Simulation summary

We ran r2SCAN on Ag2InGaSe4 (I-4) and found that its heat of formation is -0.54 eV/atom.